YCuIn in P-62m, relaxed using the r2SCAN functional / LAK + Boltzmann transport with a constant relaxation time (remark: the same calculation in r2SCAN missed its lab check on Hall coefficients for a constant mean free path; so anisotropic that a polycrystal's value can lie far from the mean) / ordinary low-field Hall coefficient RH for B ∥ a at 295 K (negative for electrons): 2.48 ×10⁻¹⁰ m³/C / low-field ordinary Hall coefficient RH at 295 K for B ∥ c: 22.8 ×10⁻¹⁰ m³/C / directionally averaged low-field Hall coefficient R0 at T = 295 K: 9.24 ×10⁻¹⁰ m³/C